Simulation summary

| Crystal | Symmetry | Theory | Volume [Å³/atom] |
|---|---|---|---|
| NiCu2Li4O5 | C2/m | r²SCAN | 9 |
| Cr2CoN3 | P3m1 | r²SCAN | 8 |
| InHfRu2 | Fm-3m | r²SCAN | 17 |
| AlMgF5 | C2/c | r²SCAN+rVV10 | 11 |